Calculations on a (110)-oriented surface of Y3Ru2In (space group P4/mmm) (9.7 Å film) with r²SCAN yield a mean distance to the nearest neighbour of 2.903 Å, a distance between the film's outermost nuclei of 7.596 Å and a shortest distance between two atoms of 2.734 Å.
Calculations on Be incorporated on the Pt sublattice in PtTe (space group R-3m) (1 in 14) with PET-OMat-S (machine-learned potential) (remark: doubtful: it includes the strain energy of another functional's geometry) yield a substitution energy of 1.2 eV.
Calculations on Ba incorporated on the K sublattice (7-fold site) in K2HSBr (space group P21/m) (1 in 12) with GGA-PBEsol (remark: doubtful: the moment doesn't fit the electron count, so bands are partly filled on this k-mesh) yield a net spin moment of the cell of 0.889 μB and a largest spin moment on one atom of 0.074 μB.
Calculations on a neutral Si monovacancy (site 2 of 12) in GeSi3 (space group Pm) (32-atom cell, Ge-rich) with DFT-LDA (remark: doubtful: it includes the strain energy of another functional's geometry) yield a defect formation energy of 2.8 eV.
With r²SCAN+SOC, we obtain for neutral antisite Sn on the Se sublattice (site 7 of 8) in a sheet of Zr2TaSnSe8 (36-atom cell) a density of states within about 0.4 eV of the Fermi level of 0.169 states/eV per atom.
Calculations on a neutral O monovacancy in delta-lithium aluminum oxide (40-atom cell) with B1WC yield a calculated widest gap near the Fermi level of 4.817 eV and a calculated gap between filled and empty levels of 4.817 eV.
Calculations on Co2Pd (space group P-62m) with HSEsol (remark: doubtful: the cells may be in different spin or electronic states, so their differences needn't come from the stated change) yield a net moment of 1.4 μB/atom.
Calculations on neutral antisite Cu on the Al sublattice (10-fold site) in YbCu4Al8 (space group Immm) (26-atom cell) with SCAN+rVV10 yield a density of states within about 0.4 eV of the Fermi level of 0.232 states/eV per atom.
Calculations on a sheet of HfSnS4 (space group P21/m) (2 layers) with SCAN yield an ionization energy of 6.9 eV.
With HISS, we obtain for MgAg2SnTe4 (space group I-4) a calculated widest gap near the Fermi level of 1.549 eV and a calculated gap between filled and empty levels of 1.549 eV.
Calculations on a (010)-oriented surface of BaSnS3 (space group Pnma) (3.9 Å film) with r²SCAN yield a surface energy of 0.2 J/m2.
With r²SCAN+D3(BJ), we obtain for the (11-20) surface of La2RhPtP2 (space group P-6m2) (4.1 Å film) a surface energy of 1.6 J/m2.
With r²SCAN, we obtain for CaPtSn (space group P31m) a lattice constant a of 7.388 Å and a lattice constant c of 4.204 Å.
Calculations on V3P (space group Pm-3n) with PBEsol+DMFT yield a largest lasting moment of a d shell in the paramagnet of 0.137 μB, a largest instantaneous moment of a d shell of 1.835 μB and a mass enhancement of the quasiparticles of 1.237.
Calculations on Pb5CdS6 (space group P-3m1) with DD-PBE0 yield a calculated widest gap near the Fermi level of 0.836 eV and a calculated gap between filled and empty levels of 0.836 eV.
With HSE, we obtain for the (010) surface of FrLi2As (space group Pmmn) (7.0 Å film) a mean distance to the nearest neighbour of 2.756 Å, a distance between the film's outermost nuclei of 5.763 Å and a shortest distance between two atoms of 2.514 Å.
With HSE, we obtain for a (111)-oriented surface of platinum digermanide (space group Fm-3m) (10.4 Å film) a work function of 4.4 eV.
With DFT-LDA, we obtain for Al8P7As (space group Pm) a calculated widest gap near the Fermi level of 1.366 eV and a calculated gap between filled and empty levels of 1.366 eV.
Calculations on a sheet of ZnMoF6 (space group C2/m) (2 layers) with LDA (VWN) yield a net moment of 0.2 μB/atom.
Calculations on Sb substituting for Sn (site 2 of 2) in NbMoSn2S8 (space group Pmm2) (1 in 4) with BEEF-vdW yield a density of states within about 0.4 eV of the Fermi level of 0.401 states/eV per atom.
Calculations on neutral antisite Pd on the Hf sublattice in HfPd3 (space group Pm-3m) (32-atom cell, Hf-rich) with HSE (remark: doubtful: it includes the strain energy of another functional's geometry) yield a defect formation energy of 3.8 eV.
Calculations on Yb6O6Se2S (space group P-31m) with HSE yield an onset of strong absorption (10 per μm) of 5.302 eV, a reflectance at 589 nm of 14.26 %, a refractive index at 589 nm of 2.213, an extinction coefficient at 589 nm of 0.000, a refractive index at 193 nm of 2.781 and an extinction coefficient at 193 nm of 0.724.
With SevenNet-0 (machine-learned potential), we obtain for a neutral Pt vacancy (next to 2 Mn and 10 Pt) in MnPt8 (space group I4/mmm) (27-atom cell, Mn-rich) a defect formation energy of 1.0 eV.
Calculations on a (10-10)-oriented surface of TaNbW4 (space group P-3m1) (11.7 Å film) with SOGGA yield a work function of 4.2 eV.